Computed values

formula  case  functional  remark  result
SiH3CH3 adsorbed on Si-terminated tetragonal MoSi2(112) precovered with 3.6 (Cp) per nm²  supercell area of 1.65 nm²  r2SCAN+rVV10//rev-vdW-DF2  the same calculation in rev-vdW-DF2 missed its lab check on clean surfaces; the search may have missed a lower arrangement of the layer  E_ads (negative if bound) -0.32 eV
Ti(OiPr)4 adsorbed on bare Pd(111)  non-dissociative adsorption, θ = 0.61 nm⁻²  r2SCAN+rVV10  this method missed its lab check  adsorption energy E_ads (negative = exothermic) -2.52 eV
Si2H6 adsorbed on the (211) surface of rhodium precovered with 1.7 hfac per nm²  1.78 nm² cell, hfac: hexafluoroacetylacetonate  rev-vdW-DF2  this method missed its lab check on clean surfaces; an adsorbed state may be short-lived; only a state on top of the layer, and a chemisorbed one may have been missed; it may split as it lands; the layer has a lower arrangement that the search missed  E_ads (negative if bound) -0.36 eV
SiH2I2/NiSi(111) adsorption system (Ni/Si-terminated, 8.6 CO/nm² preadsorbed)  supercell area of 1.16 nm²  optB88-vdW//rev-vdW-DF2  the same calculation in rev-vdW-DF2 missed its lab check on clean surfaces; the surface itself rearranges; it may split as it lands  E_ads (negative if bound) -0.62 eV